Q: What does DFT-r2SCAN give for CeOs4B4 (space group P42/n)?
A: The largest atomic moment is 0.48 μB, the magnetisation is 0.00 T and the lead of parallel spins over the best other order is -8 meV per magnetic atom.